Computed values

* Ti substituting for Al at the Σ5 (310)[001] symmetric tilt grain boundary in θ-CuAl2, one solute atom per 0.91 nm²: DFT-r2SCAN (remark: not checked against measurements) E_seg,min (from a substitutional site in bulk CuAl2, negative if bound) -0.51 eV